{"formula": "bare NiSi(010), in the setting Pnma, whose b is the shortest axis", "case": "surface Ni atom (bonded to 5 Si, and to Cl of the adsorbate; level with the adsorbate-free surface's top heavy atom) beside intact adsorbed MoCl5, coverage 0.89 per nm²", "xc": "r²SCAN ΔSCF on r²SCAN+rVV10 geometries", "remark": "its lab check passed, but had no case like this; the thin slab distorts; the surface is metastable, as it has a lower form; partly dissociated, with a bond stretched by over 18%; its calibration, in a metal, may not carry over; at best metastable, as a reacted form is lower", "core-level Ni 2p3/2 binding energy (from the Fermi level, calibrated to one measured line) [eV]": 852.61}
{"formula": "clean NiAl(110)", "case": "surface Ni atom (bonded to 6 Al and 4 Ni, and to W of the adsorbate; 0.2 Å below the adsorbate-free surface's top heavy atom) beside reacted WCl6 (split into Cl4W (on Al and Ni) and 2 × Cl (on Al and Ni)), adsorbed at an areal density of 1.08/nm²", "xc": "RPBE ΔSCF on r²SCAN+rVV10 geometries", "remark": "its lab check passed, but had no case like this; other products may be lower", "core-level Ni 2p3/2 binding energy (from the Fermi level, calibrated to one measured line) [eV]": 853.52, "core-level Ni 2p3/2 binding-energy shift (relative to the substrate's own line) [eV]": 0.64}